Computed values

| Crystal | Symmetry | Case | Theory | Result |
|---|---|---|---|---|
| Ba3CaSe4 | Cmmm | electrons | HSE06 with spin–orbit coupling | maximum power factor divided by relaxation time at 300 K 9.4 ×10¹⁰ W/(m K² s); maximum power factor divided by relaxation time at 600 K 28 ×10¹⁰ W/(m K² s); maximum power factor divided by relaxation time at 900 K 51 ×10¹⁰ W/(m K² s) |
| tetragonal ordered BeSn0.5Ge0.5P2 | I-4, #82 | free holes | r²SCAN with spin–orbit coupling | max. power factor/τ (Seebeck magnitude ≥ 100 μV/K, T = 300 K) 10 ×10¹⁰ W/(m K² s) |